In5ScN6 in Cm / GFN1-xTB (tight binding) / bulk modulus 76 GPa